Task: estimate the GW (G0W0@LDA) result for trigonal HfSnS$_{2}$Se$_{2}$ (P3m1).
Answer: calculated energy gap 1.15 eV

Task: estimate the DFT-LDA result for hexagonal Rb$_{2}$Te (P6$_{3}$/mmc) (at 4.5 GPa).
Answer: directional harmonic mean hole mass ⟨1/m$_{h}$*⟩⁻¹ 0.357 m_0

Task: estimate the CHGNet 0.3.0 (machine-learned potential) result for hcp Re (P63/mmc) (remark: without LO-TO splitting).
Answer: highest phonon wavenumber at q = 0 (without LO–TO splitting) 87 cm-1

Q: What does DFT (PBEsol) give for rhombohedral MgZrSb$_{2}$ (R-3m)?
A: The DOS within ~0.2 eV of E$_{F}$ is 0.361 states/eV per atom and the mean Fermi speed is 5.566 10⁵ m/s.

Q: What does PBEsol+D3 give for Cd₂SeSO₈ (Pm) (under biaxial strain of +2% in the (001) plane)?
A: The calculated energy gap is 1.96 eV.

Q: What does DFT (PBE) give for rhombohedral Cd$_{2}$SbCl (R-3m)?
A: The DOS within ~0.2 eV of E$_{F}$ is 0.277 states/eV per atom and the mean Fermi speed is 6.792 10⁵ m/s.

Q: What does PET-OMat-S (machine-learned potential) give for FePt2Ni9 (P4/mmm) (+2% uniaxial strain along [001], other dimensions held)?
A: The ΔE vs. the undeformed cell is 3.920 meV per atom and the uniaxial stress (tension positive) is 5.252 GPa.

Q: What does r2SCAN+rVV10 give for cubic Ba$_{2}$AlTaO$_{6}$ (Fm-3m) (remark: doubtful)?
A: The directional harmonic mean hole mass ⟨1/m$_{h}$*⟩⁻¹ is 1.214 m_0.

Q: What does DFT (PBE) give for trigonal Pb$_{2}$SnZr$_{3}$O$_{9}$ (P-3m1)?
A: The electron effective mass m* is 0.31 m_0.

In the lab, TiAs (P63/mmc) shows a = 3.64, c = 12.05 Å (B_i).
Q: What does DFT (PBE) give for hexagonal TiAs (P6$_{3}$/mmc)?
A: The lattice parameter a is 3.651 Å, the lattice parameter c is 12.10 Å, the theoretical density is 5.841 g/cm³, the avg. NN distance r$_{NN}$ is 2.568 Å and the shortest Ti–X distance (X any atom) is 2.541 Å.

Task: estimate the r2SCAN meta-GGA result for hexagonal Si$_{3}$Ge$_{3}$N$_{8}$ (P-6).
Answer: volume 11.3 Å³/atom

Task: estimate the rev-vdW-DF2 result for orthorhombic InB$_{2}$N$_{3}$ (Amm2) (remark: doubtful: the gap is so narrow that the bands may be inverted).
Answer: directional harmonic mean hole mass ⟨1/m$_{h}$*⟩⁻¹ 0.574 m_0